DFT results

Compound	System	Theory	Remark	Hafnium 4f binding energy minus its average over the interior of the amorphous HfO2 lacking the defect [eV]
amorphous HfO2 on amorphous SiO2	Hf atom (bonded to 5 O at 1.95 to 2.20 Å and 1 H at 2.02 Å; bonded to the added H; 0.8 Å into the amorphous HfO2 from the interface) at an O vacancy with added H (charge +1; 1.2 Å into the amorphous HfO2 from the interface) in a stack	HSE06 ΔSCF	atoms' shifts narrowly missed their lab check; one small model of the interface; the frozen core made Hf's shifts 21% too large in test molecules	0.32